Task: estimate the DFT (PBEsol) result for the band of the rock of CH2 bonded to C and Si (mixed with the rock of CH3 bonded to C; rock of CH2 bonded to two C; one mode per cell) at the reacting site before the step O-H* + O-Si(nPr)Cl2* → (O)2Si(nPr)Cl* + HCl (earlier: Si(nPr)Cl3 binds at O-H and loses Cl as HCl) on amorphous SiO2 with a surface OH density of 4.1 nm⁻² (1.5 nm² supercell) (remark: not checked against measurements; one small patch, and a learned potential made the glass).
Answer: infrared intensity I⊥ (per cell, field perpendicular to the surface plane) 3.9 km/mol